Simulation summary

Calculations on tetragonal Mn₂AgAu₉ in P4/mmm with r2SCAN yield a Mn–Au nearest-neighbor distance of 2.86 Å, a nearest-neighbour spacing d(Au–Au) of 2.88 Å and an Ag–Au nearest-neighbor distance of 2.90 Å.
With r2SCAN, we obtain for tetragonal AgRuO₄ in I-4 a Ru–O nearest-neighbor distance of 1.74 Å and an Ag–O nearest-neighbor distance of 2.22 Å.
With r2SCAN, we obtain for monoclinic Rh₄Sn₃P in Pm a Rh–P nearest-neighbor distance of 2.32 Å and a Rh–Sn nearest-neighbor distance of 2.56 Å.
With r2SCAN+U, we obtain for PbYPuO6 in P-31c a Pu–O nearest-neighbor distance of 2.01 Å, an Y–O nearest-neighbor distance of 2.27 Å and a Pb–O nearest-neighbor distance of 2.55 Å.
With r2SCAN, we obtain for hexagonal Mg₄Rh₂GaSi in P-6m2 a Rh–Ga nearest-neighbor distance of 2.44 Å, a Rh–Si nearest-neighbor distance of 2.44 Å, a Mg–Rh nearest-neighbor distance of 2.84 Å and a Mg–Si nearest-neighbor distance of 2.84 Å.
Calculations on hexagonal YPd₃Cu₂ in P6/mmm with r2SCAN yield a Pd–Cu nearest-neighbor distance of 2.54 Å and an Y–Cu nearest-neighbor distance of 3.07 Å.
With r2SCAN, we obtain for orthorhombic CaLaY₁₄ in Amm2 a nearest-neighbour spacing d(Y–Y) of 3.57 Å, a Ca–Y nearest-neighbor distance of 3.64 Å and a La–Y nearest-neighbor distance of 3.64 Å.
With r2SCAN, we obtain for LaNi3Sn2 in P-62m a Ni–Sn nearest-neighbor distance of 2.50 Å and a La–Ni nearest-neighbor distance of 3.09 Å.
Calculations on orthorhombic Au₂Zn in Immm with r2SCAN yield an Au–Zn nearest-neighbor distance of 2.70 Å.
With r2SCAN, we obtain for monoclinic Ca₂ScPt₂ in C2/c a Sc–Pt nearest-neighbor distance of 2.61 Å and a Ca–Pt nearest-neighbor distance of 3.02 Å.
Calculations on tetragonal Zn₂Fe₇O₁₂ in I4₁/amd with r2SCAN+U yield a Zn–O nearest-neighbor distance of 1.97 Å and a Fe–O nearest-neighbor distance of 1.99 Å.
Calculations on monoclinic RbAcTiO₄ in P2₁/m with r2SCAN yield a Ti–O nearest-neighbor distance of 1.79 Å, an Ac–O nearest-neighbor distance of 2.48 Å and a Rb–O nearest-neighbor distance of 2.84 Å.
Calculations on monoclinic Ba₆Au₃Sn in P2₁/m with r2SCAN yield a Ba–Au nearest-neighbor distance of 3.25 Å and a Ba–Sn nearest-neighbor distance of 3.58 Å.
With r2SCAN+rVV10, we obtain for Na3SbTe3 in P213 a Sb–Te nearest-neighbor distance of 2.81 Å and a Na–Te nearest-neighbor distance of 3.20 Å.
Calculations on Y6Ga2Al in Immm with r2SCAN yield a nearest-neighbour spacing d(Ga–Ga) of 2.52 Å, an Y–Ga nearest-neighbor distance of 2.87 Å and an Y–Al nearest-neighbor distance of 3.16 Å.
With r2SCAN, we obtain for BaWN3 in P1 a nearest-neighbour spacing d(N–N) of 1.34 Å, a W–N nearest-neighbor distance of 1.80 Å and a Ba–N nearest-neighbor distance of 2.68 Å.
Calculations on tetragonal Ca₂RhAgN in P4/mmm with r2SCAN yield a Rh–N nearest-neighbor distance of 1.90 Å, a Ca–N nearest-neighbor distance of 2.51 Å and a Ca–Ag nearest-neighbor distance of 3.15 Å.
With r2SCAN, we obtain for clathrate-I silicon a nearest-neighbour spacing d(Si–Si) of 2.34 Å.
Calculations on orthorhombic PdCm₂O₄ in Cmce with r2SCAN yield a Pd–O nearest-neighbor distance of 2.05 Å and a closest curium–oxygen separation of 2.28 Å.
Calculations on orthorhombic FeI₂Br in Imm2 with r2SCAN+U+rVV10 yield a Fe–Br nearest-neighbor distance of 2.31 Å and a Fe–I nearest-neighbor distance of 2.75 Å.
Calculations on monoclinic Co₄Sn₅ in P2₁/m with r2SCAN yield a Co–Sn nearest-neighbor distance of 2.48 Å.
Calculations on SnO(SeO3) in Ima2 with r2SCAN yield a Se–O nearest-neighbor distance of 1.69 Å and a Sn–O nearest-neighbor distance of 2.04 Å.
With r2SCAN, we obtain for tetragonal TlAgHgF₆ in P4₂nm a Tl–F nearest-neighbor distance of 2.16 Å, a Hg–F nearest-neighbor distance of 2.26 Å and an Ag–F nearest-neighbor distance of 2.34 Å.
With r2SCAN+rVV10, we obtain for orthorhombic RbK₂Sn₂Cl₇ in Imm2 a Sn–Cl nearest-neighbor distance of 2.52 Å, a K–Cl nearest-neighbor distance of 2.93 Å and a Rb–Cl nearest-neighbor distance of 3.41 Å.